{"compound": "LaMgPt2Zn2", "space_group": "P-3m1", "method": "DFT-HSE06", "computed VBM–CBM gap [eV]": 0.00}
{"compound": "ZrTiAg2Si4", "space_group": "P4mm", "method": "PET-OMAD-S (machine-learned potential)", "elastic stiffness constant C44 [GPa]": 80.12, "Hill-averaged Poisson ratio": 0.274, "longitudinal sound velocity vl (polycrystalline) [km s⁻¹]": 5.932, "isotropic aggregate VS [km s⁻¹]": 3.309, "Debye temperature from elastic constants [K]": 438.4}
{"compound": "Se5SnSr4", "space_group": "R-3m", "method": "OFR2", "conduction-band effective mass [m0]": 0.32}
{"compound": "AlInTe4Zn", "space_group": "I-4", "method": "HISS+SOC", "remark": "doubtful", "conduction-band effective mass [m0]": 0.31}
{"compound": "Li3MoO3F3", "space_group": "R3", "system": "+2% biaxial strain in the (0001) plane", "method": "r²SCAN+SOC", "computed VBM–CBM gap [eV]": 4.43}
{"compound": "La2RhPtGa6", "space_group": "Amm2", "method": "rev-vdW-DF2", "electronic density of states near the Fermi level (within about 0.4 eV) [states/eV per atom]": 0.506}
{"compound": "ordered GaAs0.6Sb0.4", "space_group": "Imm2", "method": "WC", "ΔEf [eV per atom]": -0.23}
{"compound": "Ge3PbSn2Te6", "space_group": "P1", "method": "DFT-r2SCAN", "ΔEf [eV per atom]": -0.17}
{"compound": "BaI10La2Sr", "space_group": "C2", "method": "PET-OMat-S (machine-learned potential)", "volume per atom [Å³/atom]": 40.8}
{"compound": "antiperovskite Co4N", "system": "(111)-plane biaxial strain: +1.5%", "method": "TASK", "net magnetic moment μ [μ_B/atom]": 1.41}
{"compound": "NaSr2InI4Br2", "space_group": "P1", "method": "PBEsol+D3", "remark": "doubtful: it includes the strain energy of another functional's geometry", "ΔEf [eV per atom]": -1.71}
{"compound": "Sb2AlAs3", "space_group": "P-3m1", "method": "PET-MAD-S 1.6 (machine-learned potential)", "wavenumber of the lowest-lying optical phonon at the Brillouin zone centre (negative if imaginary) [1/cm]": -89.41}
{"compound": "HgZn4S5", "space_group": "I-4", "method": "DFT-r2SCAN", "ΔEf [eV per atom]": -0.84}
{"compound": "Cr6SiZn", "space_group": "P4/mmm", "method": "DFT-r2SCAN", "remark": "doubtful", "net magnetic moment μ [μ_B/atom]": 0.75}
{"compound": "Al2NP", "space_group": "R3m", "method": "DFT-r2SCAN", "remark": "without LO-TO splitting", "highest-frequency Γ mode without LO–TO splitting [1/cm]": 662}
{"compound": "SnGe", "space_group": "P-3m1", "method": "SevenNet-0 (machine-learned potential)", "volume per atom [Å³/atom]": 30.1}